{"formula": "rhombohedral AlLaO3", "case": "Cr atom occupying an Al lattice site (Cr_Al), ground-state configuration in each charge state", "xc": "r2SCAN", "remark": "rough, as the host's stress is far from linear; the supercell may bias an open shell's anisotropy; not checked against measurements", "biaxial strain coefficient of the formation energy ((001) plane, tensile strain positive) in charge state +2, Fermi energy at the valence-band maximum [meV/%]": -31, "minimum ∂E_form/∂ε over orientations, uniaxial tension along [100] with lateral relaxation, charge state +2, Fermi level at Ev [meV/%]": -23, "maximum strain derivative of the defect formation energy over orientations, uniaxial tension along [100], charge state +2, Fermi level at the VBM [meV/%]": 2}